First-principles data

compound  space group  system  functional  remark  result
Au₂PdMg₈  Immm  (001) facet, slab thickness = 6.2 Å  v2-sregTM  -  E_vac − E_F 3.87 eV
MoW₂TaN₄  P6̄m2  (112̄0) facet, slab thickness = 5.7 Å  DFT-PBEsol  -  specific surface energy 2.66 J/m^2
ordered Mg₀.₅Zn₀.₅Se  Pmn2₁  (100) facet, slab thickness = 6.1 Å  DFT-r2SCAN  -  IP 6.10 eV
NiPt₂Fe₃  P4/mmm  (110) facet, slab thickness = 7.5 Å  DFT-HSE06  doubtful: it includes the strain energy of another functional's geometry  specific surface energy 2.05 J/m^2